DFT results

## face-centered cubic rhodium, vacancy-assisted diffusion of substitutional Co on Rh sites, path: the lowest for long-range travel
RPBE results
remark: the same calculation in PBEsol missed its lab check
lowest eigenvalue of the saddle-point elastic dipole tensor relative to the orientation-averaged ground state (positive for lattice expansion): 0.1 eV
second-largest eigenvalue of the migration dipole tensor P<sub>sad</sub> − ⟨P<sub>gs</sub>⟩, ground state averaged over its orientations, positive sign for dilation: 0.8 eV
maximum eigenvalue of the elastic dipole difference P<sub>saddle</sub> − ⟨P<sub>gs</sub>⟩, with ⟨ ⟩ the average over orientations (positive = expansive): 9.9 eV

## H2O adsorbed on Ru(10-11)
r²SCAN+rVV10//rev-vdW-DF2 results
remark: the same calculation in rev-vdW-DF2 missed its lab check on binding energies
harmonic free energy of adsorption at 10 Pa and 200 °C: 0.28 eV
harmonic free energy of adsorption at 10 Pa and 300 °C: 0.49 eV
harmonic free energy of adsorption at 10 Pa and 400 °C: 0.69 eV